Computed values

- KAmSiSe4 (P21): r2SCAN+rVV10 electrons per atom (filled shells, K 3p) 6.0, band centre from the valence band top (filled shells, K 3p) -13.59 eV, electrons per atom (filled shells, Am 6d) 1.9, electrons per atom (filled shells, Am 5f) 6.4, band centre from the valence band top (filled shells, Am 5f) -0.85 eV, electrons per atom (filled shells, Si 3p) 2.3
- SrPd2Si (Cmcm, no. 63): r2SCAN meta-GGA electrons per atom (filled shells, Pd 4d) 9.4, band centre from the Fermi level (filled shells, Pd 4d) -3.40 eV, electrons per atom (filled shells, Si 3p) 3.0, band centre from the Fermi level (filled shells, Si 3p) -3.37 eV
- Mg3SnBr8 (R-3m, no. 166): r2SCAN+rVV10 electrons per atom (filled shells, Sn 5s) 2.0, band centre from the valence band top (filled shells, Sn 5s) -5.01 eV, electrons per atom (filled shells, Sn 5p) 1.5, electrons per atom (filled shells, Br 4p) 5.6, band centre from the valence band top (filled shells, Br 4p) -2.95 eV
- Ba3NdRu2O9 (P63/mmc, no. 194): r2SCAN meta-GGA electrons per atom (filled shells, Ba 5p) 5.9, band centre from the valence band top (filled shells, Ba 5p) -12.25 eV, electrons per atom (filled shells, Nd 5d) 1.4, band centre from the valence band top (filled shells, Nd 5d) -3.72 eV, electrons per atom (filled shells, Ru 4d) 5.7, band centre from the valence band top (filled shells, Ru 4d) -4.31 eV
- C32H30Mn2N2O10 (P-1, no. 2): r2SCAN+rVV10 electrons per atom (filled shells, N 2p) 3.3, band centre from the valence band top (filled shells, N 2p) -5.25 eV, electrons per atom (filled shells, H 1s) 0.6, band centre from the valence band top (filled shells, H 1s) -6.96 eV, electrons per atom (filled shells, Mn 3d) 5.2, band centre from the valence band top (filled shells, Mn 3d) -1.78 eV
- InSn4Te5 (Immm, no. 71): r2SCAN+rVV10 electrons per atom (filled shells, Te 5s) 1.8, band centre from the Fermi level (filled shells, Te 5s) -11.53 eV, electrons per atom (filled shells, Te 5p) 4.3, band centre from the Fermi level (filled shells, Te 5p) -3.07 eV
- Ba4(CN2)N2 (Pnma): r2SCAN meta-GGA electrons per atom (filled shells, Ba 5p) 5.9, band centre from the valence band top (filled shells, Ba 5p) -12.69 eV, electrons per atom (filled shells, C 2p) 2.0, band centre from the valence band top (filled shells, C 2p) -6.45 eV, electrons per atom (filled shells, N 2p) 4.4, band centre from the valence band top (filled shells, N 2p) -2.18 eV
- TlCrBrCl2 (P4/mmm, no. 123): r2SCAN+U+rVV10 electrons per atom (filled shells, Tl 6s) 2.0, band centre from the Fermi level (filled shells, Tl 6s) -5.27 eV, electrons per atom (filled shells, Tl 6p) 0.7, electrons per atom (filled shells, Cr 3d) 4.7, band centre from the Fermi level (filled shells, Cr 3d) -2.53 eV, electrons per atom (filled shells, Br 4p) 5.4
- CaAg2Au4Ge (R-3m, no. 166): r2SCAN meta-GGA electrons per atom (filled shells, Ge 4p) 3.0, band centre from the Fermi level (filled shells, Ge 4p) -4.17 eV
- SrZn2Al4 (Cmmm, no. 65): r2SCAN meta-GGA electrons per atom (filled shells, Zn 3d) 9.9, band centre from the Fermi level (filled shells, Zn 3d) -7.74 eV, electrons per atom (filled shells, Al 3p) 2.4, band centre from the Fermi level (filled shells, Al 3p) -3.76 eV
- Sr2Ni4InGe3 (P-4m2, no. 115): r2SCAN meta-GGA electrons per atom (filled shells, Ni 3d) 8.9, band centre from the Fermi level (filled shells, Ni 3d) -1.78 eV, electrons per atom (filled shells, In 5s) 1.3, band centre from the Fermi level (filled shells, In 5s) -5.78 eV, electrons per atom (filled shells, In 5p) 2.3, band centre from the Fermi level (filled shells, In 5p) -3.10 eV
- C6H16Cl2N2 (P21/c): r2SCAN+rVV10 electrons per atom (filled shells, C 2p) 3.0, band centre from the valence band top (filled shells, C 2p) -4.06 eV, electrons per atom (filled shells, H 1s) 0.6, band centre from the valence band top (filled shells, H 1s) -4.86 eV, electrons per atom (filled shells, N 2p) 3.9, band centre from the valence band top (filled shells, N 2p) -6.76 eV